DFT results

La$_3$IrPd$_2$Sn$_3$ [No. 189], neutral Pd-on-La antisite defect ($\mathrm{Pd_{La}}$), 27 atoms per supercell, pure elements as reference
functional: GGA-PBEsol
formation energy E$_f$: 2.78 eV

TiRh$_2$Si [No. 139], neutral Rh-on-Ti antisite defect ($\mathrm{Rh_{Ti}}$), 32 atoms per supercell, pure elements as reference
functional: SevenNet-l3i5 (machine-learned potential)
formation energy E$_f$: 1.31 eV

Zr$_4$InC$_2$Se [No. 187]
functional: GGA-PBEsol
N(E) within ~0.4 eV of E$_F$: 0.257 states/eV per atom

La$_3$CoBi [No. 140]
functional: HSE
remark: doubtful: it includes the strain energy of another functional's geometry
ΔH$_f$: -0.45 eV/atom

CaPdAgSi2 [I-4m2], (100) surface, 4.2 Å film
functional: HSEsol
remark: doubtful: it includes the strain energy of another functional's geometry
surface energy σ: 1.10 J m-2

Nb$_3$Hg$_2$ [No. 139]
functional: GGA-PBEsol
atomic volume: 18.6 A^3/atom

ordered Ba₀.₅Ca₀.₅CO₃(010) surface [P2₁/m], 5.2 Å thick
functional: HISS
calculated lowest direct band-gap energy E$_{dir}$: 6.396 eV

KMgSbCl6 [P312]
functional: r²SCAN
K$_0$: 17 GPa

LaPd$_8$Ni$_4$ [No. 139]
functional: HSE
maximum site-projected spin moment: 1.260 μB

SrPt$_2$Si [No. 180], (11-20) face, t$_{film}$ = 4.1 Å
functional: GGA-PBEsol
calculated VBM–CBM gap: 0.00 eV

NbW$_3$S$_4$Se$_4$ [No. 187], neutral vacant Se site ($\mathrm{Va_{Se}}$) (site 1 of 2), 36 atoms per supercell, pure elements as reference
functional: TM
remark: doubtful: it includes the strain energy of another functional's geometry
formation energy E$_f$: 3.26 eV

BaSrSO [I-4m2]
functional: r²SCAN
atomic volume: 25.2 A^3/atom

Nb4NiInC2 [P-6m2], neutral In-on-Nb antisite (site 2 of 2), 32-atom cell
functional: GGA-PBEsol
N(E) within ~0.4 eV of E$_F$: 0.521 states/eV per atom

BGe$_5$N$_8$ [No. 9], middle one of the dopant pairs
functional: r2SCAN+D3(BJ)-ATM
net spin magnetic moment per cell: 2 μB
maximum site-projected spin moment: 0.253 μB

Pt$_7$Cu$_5$ [No. 99]
functional: GGA-PBEsol
N(E) within ~0.4 eV of E$_F$: 1.000 states/eV per atom

La$_2$Ir$_4$GaAs$_3$ [No. 115], neutral vacant La site ($\mathrm{Va_{La}}$), 30 atoms per supercell, pure elements as reference
functional: r2SCAN+SOC
remark: doubtful: it includes the strain energy of another functional's geometry
formation energy E$_f$: 4.47 eV

Ta$_5$Nb$_2$Co$_6$ [No. 166], (10-11) face, t$_{film}$ = 4.2 Å
functional: HSE
total magnetic moment per atom: 0.42 μ_B/atom

chromium(II) bromide (CrBr$_2$) [No. 136], (001) face, t$_{film}$ = 3.7 Å
functional: HISS
calculated VBM–CBM gap: 3.72 eV

HfTi$_2$GeO$_8$ [No. 8], substitutional In impurity at the Ti site ($\mathrm{In_{Ti}}$) (5-fold site), site fraction 1/6
functional: r2SCAN+rVV10
net spin magnetic moment per cell: 1 μB
maximum site-projected spin moment: 0.810 μB

Cs$_6$Na$_3$Ir$_3$O$_2$Cl$_{16}$ [No. 1], closely spaced dopants
functional: r2SCAN+D3(BJ)
net spin magnetic moment per cell: 2 μB
maximum site-projected spin moment: 0.707 μB
defect pairing energy (negative when pairing is favourable): -0.411 eV

CrS2 [R3m], sheet, 2 layers
functional: r2SCAN+D3(BJ)
mean distance to the closest neighbouring atom: 2.276 Å
thickness d from the bottommost to the topmost atom: 8.986 Å
mean layer spacing: 6.075 Å

BaIr$_2$B$_2$ [No. 139]
functional: DFT-LDA
N(E) within ~0.4 eV of E$_F$: 0.276 states/eV per atom

BaCo2B2 [I4/mmm], neutral C interstitial, 25-atom cell
functional: GGA-PBEsol
N(E) within ~0.4 eV of E$_F$: 0.468 states/eV per atom

GaAl$_2$Te$_3$ [No. 12]
functional: PBEsol+D3(BJ)
atomic volume: 28.3 A^3/atom

Ba$_2$ZnSn [No. 11], (010) face, t$_{film}$ = 7.2 Å
functional: GGA-PBEsol
calculated VBM–CBM gap: 0.00 eV

HgSbTeI [No. 8], (010) face, t$_{film}$ = 6.4 Å
functional: DFT-LDA
E$_{vac}$ − E$_{VBM}$: 5.19 eV

CoCu$_6$Al [No. 166], (11-20) face, t$_{film}$ = 4.0 Å
functional: GGA-PBEsol
surface energy σ: 1.72 J m-2

Sr$_2$Bi$_2$O$_5$ [No. 11], substitutional Zn impurity at the Bi site ($\mathrm{Zn_{Bi}}$) (site 2 of 2), site fraction 1/8
functional: GGA-PBEsol
net spin magnetic moment per cell: 0.995 μB
maximum site-projected spin moment: 0.291 μB

Zr$_3$Ag$_5$, slab cut parallel to the (110) plane, thickness ≈ 7 Å, Au substituted for the outermost Ag
functional: GGA-PBEsol
N(E) within ~0.2 eV of E$_F$: 0.674 states/eV per atom

Zr$_2$PdSi$_2$ [No. 127], neutral Pd-on-Zr antisite defect ($\mathrm{Pd_{Zr}}$), 40 atoms per supercell, pure elements as reference
functional: HSE
remark: doubtful: it includes the strain energy of another functional's geometry
formation energy E$_f$: 1.65 eV

CsMgBi [P4/nmm], (100) surface, 12.5 Å film
functional: HSE12s
calculated VBM–CBM gap: 0.90 eV

YTaN$_2$O [No. 26], (010) face, t$_{film}$ = 6.1 Å
functional: GGA-PBEsol
surface energy σ: 0.75 J m-2